Calculated properties

copper disulfide (10-10) surface in R-3m, no. 166, 8.4 Å slab
functional: HISS
remark: doubtful: the cells may differ in a second way, such as a distortion that only some of them made, so their differences needn't come from the stated change
work function: 6.01 eV

Y2ScRh3 (101) surface in P4/mmm, no. 123, 9.4 Å slab
functional: MS1
work function: 2.94 eV

HfZrAsP (11-20) surface in P-6m2, no. 187, 7.4 Å slab
functional: HSE06
work function: 3.95 eV

Ti4Fe5Ga (110) surface in P4/mmm, no. 123, 8.2 Å slab
functional: PBEsol
work function: 4.58 eV

HfZr2TiN4 in P-6m2, (11-20) surface, 6.2 Å film
functional: optB88-vdW
work function: 3.88 eV

Sc2S2BrI, neutral point defect V(I) in a sheet, 36 atoms per supercell
functional: r2SCAN+D3(BJ)
remark: doubtful
work function: 4.41 eV

Ir2Si (001) surface in Pnma, no. 62, 3.8 Å slab
functional: N12
work function: 4.58 eV

Nb2MoGe6 (001) surface in C222, no. 21, 6.7 Å slab
functional: HSE06
work function: 4.15 eV